Calculated properties

AlN(0001) with 0.75 ML NH<sub>2</sub> + 0.25 ML NH<sub>3</sub> on the surface Al atoms, reaction Ru(acac)2(CO)2 → Ru(acac)2(CO)* + CO (Ru(acac)2(CO)2 = bis(acetylacetonato)dicarbonylruthenium), 1.00 nm² supercell / optB88-vdW//r²SCAN+rVV10 (remark: not checked against measurements; the polar slab has an unscreened field) / reaction energy (from the separated reactants to the adsorbed products) -0.18 eV / reaction energy (from the separated reactants to the separated products) 0.11 eV / desorption energy of the gaseous product 0.29 eV